Formula, Space group, Theory, B–As nearest-neighbor distance [angstrom], Fr–B nearest-neighbor distance [angstrom]
Fr3BAs2, C2/c, r2SCAN+rVV10, 1.87, 3.48